First-principles data

Q: What does r2SCAN+rVV10 give for ZrO2:Ti (6.25 cat%) in the monoclinic P21/c phase (clamped to the polar phase's (001) plane at +3% biaxial strain, in its own lowest orientation, one quasi-random Zr30Ti2O64 cell) (remark: not checked against measurements)?
A: The energy referenced to the polar Pca21 film is -88.3 meV per formula unit.